DFT results

* Ta3Ti3Ge2 (space group R-3), 2 + 2 superlattice: r2SCAN enthalpy of formation -0.31 eV/atom
* tetragonal Ga₂VPO₈ (space group P4̄), SL with (m, n) = (1, 1): r2SCAN enthalpy of formation -2.32 eV/atom
* tetragonal Ta₄VWMn₂ (space group P4/mmm), SL with (m, n) = (1, 1): revTPSS (remark: doubtful: it includes the strain energy of another functional's geometry) enthalpy of formation -0.14 eV/atom
* cubic Sr₂CuBi (space group Fm3̄m): PET-MAD-S 1.6+D3(BJ) (machine-learned potential) enthalpy of formation -0.53 eV/atom